DFT results

| Crystal | Space group | experimental value | Functional | Result |
|---|---|---|---|---|
| ABW-type LiZnPO₄·H₂O | - | - | r²SCAN | electron effective mass m* 0.54 m_0 |
| orthorhombic SnS | Cmcm | SnS (Pnma): cohesive energy 3.53 eV per atom (heats of formation), density 5.08 g/cm³ (288 to 298 K), formation enthalpy -100 kJ/mol, or -0.5182 eV/atom (298 K) | r2SCAN+rVV10 | E_hull 112 meV/atom; cohesive energy of the solid 3.68 eV/atom; mass per unit volume 4.17 g/cc; ΔHf (incl. SOC) -0.401 eV/atom |
| orthorhombic Sr₃CrN₃ | Cmcm | - | r2SCAN shifted to the HSE06 gap | calculated absorption threshold measured from the band-gap energy 0.00 eV; lowest photon energy with direct absorption coefficient α_dir ≥ 10 μm⁻¹ 1.93 eV; α at 589 nm (direct transitions only) 9.6 per μm; limiting efficiency of a 0.5-micrometre-thick solar cell based on the direct absorption spectrum 31.7 % |
| hexagonal BaIn₂P₂ | P6₃/mmc | - | r2SCAN+rVV10 | compression modulus 56 GPa |
| SrNiRuAs2 | I-4m2 | - | r²SCAN | E_form -0.7 eV/atom |
| tetragonal PdPt₉Zn₂ | P4/mmm | - | r²SCAN | mean ε2 over 800–2500 nm (interband only, no Drude term) 74 |
| orthorhombic CaLaPt₁₀ | Pmmm | - | r²SCAN | mean ε2 over 800–2500 nm (interband only, no Drude term) 47 |
| C20H24CdCl2N4O10 | P-1 | - | r2SCAN+rVV10 | Vzz at the Cd nucleus -16.8 ×10²¹ V/m²; ηQ(Cd) 0.91; Vzz at the Cl nucleus 1.03 ×10²¹ V/m²; ηQ(Cl) 0.44; abs(CQ) for Cl 2.04 MHz; max. NQR freq. (Cl) 1.05 MHz |
| TiGeSi | Cmcm | - | r²SCAN | cell volume per atom 15 Å³ per atom |
| double perovskite Ca₂MnReO₆ | P2₁/c | - | r2SCAN+U | stiffness matrix element C11 215 GPa; stiffness matrix element C12 104 GPa; stiffness matrix element C13 94.1 GPa; stiffness matrix element C22 226 GPa; stiffness matrix element C23 102 GPa; stiffness matrix element C33 230 GPa |
| Rb2Hf6O13 | C2/m | - | HSE | calculated minimum direct band gap 6.43 eV; calculated fundamental gap including spin–orbit effects 6.15 eV; calculated spin-orbit-corrected direct band-gap energy 6.42 eV |
| hexagonal Sc₃CuAu₂Zn₃ | P6̄2m | - | r²SCAN | E_form -0.6 eV/atom |